Q: What does DFT (r2SCAN) give for an In atom (bonded to 4 O and 1 H; to 5 O without the defect; 1.93 Å from the defect) at an O vacancy holding one H (charge -1; as H on metal; the missing O was bonded to 3 In; nearest metals In at 1.7 Å, In at 1.7 Å, In at 2.2 Å, Zn at 3.1 Å and Zn at 3.3 Å) in amorphous InGaZnO4 of low density (4.75 g/cm³) (remark: not checked against measurements; a learned potential made the glass; it may ionize in a larger cell; metals trap two of the electrons, and in HSE06 such forms are almost never as stable as charge +1; without the cell's charged background, about 0.2 eV higher per unit of positive charge; with the core hole its sign may differ)?
A: The initial-state In 1s core-level shift (CLS) from the mean In binding energy in the defect-free film is -0.22 eV and the defect-induced initial-state shift in the In 1s binding energy of the same atom is 0.34 eV.

Q: What does DFT (r2SCAN) give for an O atom (bonded to 2 In and 2 Zn; 2.98 Å from the defect) at an O vacancy holding one H (charge -1; as H on metal; the missing O was bonded to 1 In and 3 Zn; nearest metals Zn at 1.7 Å, Zn at 1.9 Å, In at 2.0 Å, Zn at 2.1 Å and Zn at 3.3 Å) in amorphous phase of In-Ga-Zn-O with 3:1:2 cation stoichiometry (remark: such values missed their lab check; a learned potential made the glass; it may ionize in a larger cell; metals trap two of the electrons, and in HSE06 such forms are almost never as stable as charge +1)?
A: The oxygen-17 quadrupolar coupling C_Q is 3.11 MHz and the quadrupolar asymmetry parameter ηQ is 0.76.

Q: What does DFT (r2SCAN) give for a Ga atom (bonded to 4 O; 2.94 Å from the defect) at an O vacancy holding one H (charge -1; as H on metal; the missing O was bonded to 1 Ga and 2 Zn; nearest metals Zn at 1.5 Å, Zn at 2.1 Å, Ga at 2.7 Å, Ga at 2.9 Å and Ga at 3.4 Å) in a-GaZnO (Ga:Zn = 1:1) (remark: such values missed their lab check; a learned potential made the glass; metals trap two of the electrons)?
A: The ⁷¹Ga quadrupolar coupling constant C_Q is -10.7 MHz and the quadrupolar asymmetry parameter ηQ is 0.72.

Task: estimate the DFT-PBEsol result for a 5-atom Rh cluster on bare IrO2(110) (lowest form found, unreacted with the surface) (remark: the same calculation in r2SCAN+rVV10 missed its lab check; may include a change of the surface itself; the thin slab distorts).
Answer: reaction energy for cluster(N) → cluster(N−1) + isolated adatom, all adsorbed 1.69 eV